HSE06-D3(BJ)//r²SCAN+rVV10 run on α-cristobalite SiO2(101) with 4.9 single silanols per nm², reaction O-H* + GeH4 → O-GeH3* + H2 (first ligand exchange), 1.63 nm² cell finished: post-reaction slab LUMO (vs. vacuum, any volatile product removed) = -1.29 eV